Simulation summary

Task: estimate the N12 result for LiSnAs (R3̄m).
Answer: formation energy -0.28 eV/atom